crystal & symmetry & case & method & remark & maximum zone-center phonon frequency (no LO-TO splitting) [cm-1] \\
\hline
Cu5SbTe2 & I4/mmm & - & rVV10 & without LO-TO splitting & 179 \\
Mo2Ti3 & I4/mmm & - & GGA-PBEsol & without LO-TO splitting & 277 \\
Al8YCa3 & P3m1 & - & PET-OMat-S (machine-learned potential) & without LO-TO splitting & 338 \\
MgRbSbI6 & P312 & pressure: 6 GPa & r²SCAN & without LO-TO splitting & 262 \\